Simulation summary

Calculations on the activated complex through which WHBr4 and BH3 exchange ligands in the gas phase to form WH2Br3 and BH2Br (doublet path, step 2 of 2) with ωB97X-V yield a r_B–Br (bond formed during the reaction) of 2.01 Å and a Mayer bond index of the B-Br bond that the reaction creates of 0.96.